{"compound": "HfZrGeSiO₈", "space_group": "I-4, no. 82", "method": "DFT (PBE)", "remark": "doubtful: it includes the strain energy of another functional's geometry", "mixing energy relative to Zr₂GeSiO₈ and Hf₂GeSiO₈ in the I-4 structure [meV/atom]": 0.397}